Simulation summary

| Compound | Symmetry | System | Functional | Remark | Result |
|---|---|---|---|---|---|
| TiHfPbSrO6 | Pmm2, #25 | -3.6% uniaxial strain along [100] | GGA-PBEsol | - | longest center-to-vertex distance in the Sr coordination polyhedron 3.158 Å; strain averaged over the two transverse directions 1.260 % |
| ordered In0.25Ga0.75N | Pm-3m, #221 | - | SevenNet-0 (machine-learned potential) | - | arithmetic mean of the Voigt and Reuss shear moduli 113.3 GPa; Young's modulus (Voigt–Reuss–Hill average) 296.0 GPa; single-crystal elastic constant C11 351.7 GPa; single-crystal elastic constant C12 206.1 GPa; single-crystal elastic constant C44 152.3 GPa; Poisson's ratio (Hill) 0.306 |
| BaSeS | Cc, #9 | - | r²SCAN | doubtful | directionally averaged hole effective mass (harmonic mean) 1.479 mₑ |
| anti-La2O3-type Mg3Sb2 | - | -2.25% biaxial strain in the (0001) plane, other dimensions held | r²SCAN | - | average nearest-neighbor distance 2.833 Å; distance from antimony to the closest atom in its first coordination shell 2.776 Å; longest center-to-vertex distance in the Sb coordination polyhedron 3.057 Å |